Calculated properties

Calculations on an O atom (bonded to 1 In, 1 Ga and 1 Zn; to 2 In, 1 Ga and 1 Zn without the defect; 2.32 Å from the defect) at interstitial H (charge -1; as a hydroxyl; nearest metals Zn at 2.5 Å, In at 2.5 Å, In at 2.7 Å, Zn at 2.7 Å and Zn at 2.8 Å) in a-InGaZnO₄ obtained at a quenching rate of 270 K ps⁻¹ with LAK on r²SCAN geometries (remark: such values missed their lab check; a learned potential made the glass; the structure isn't a minimum in HSE06; it may ionize in a larger cell; metals trap two of the electrons, and in HSE06 such forms are almost never as stable as charge +1; includes a lasting rearrangement of the glass) yield a ¹⁷O quadrupole coupling C_Q (eQV_zz/h) of 3.54 MHz.